Pt$_4$PdCu$_4$(100) [I4/mmm], 8.0-Å-thick slab by r²SCAN+SOC (remark: doubtful: it includes the strain energy of another functional's geometry) → surface formation energy 2.21 J/m²
Y$_5$Sc$_3$ [P4mm], neutral Sc-site vacancy (next to 4 Sc and 8 Y), 32-site supercell, μ_Y at the Y-rich limit by DFT-PBEsol → ΔE$_f$ 1.92 eV
Ti4TaNbP2 [Amm2] by DFT-PBEsol → polycrystalline longitudinal elastic wave velocity v$_l$ 6.516 km s⁻¹, polycrystalline shear wave velocity 3.604 km s⁻¹, θ$_D$ from the mean sound velocity 483.4 K
NbW$_5$CN$_5$ [Pm] by DFT-PBEsol → enthalpy of formation -0.48 eV atom⁻¹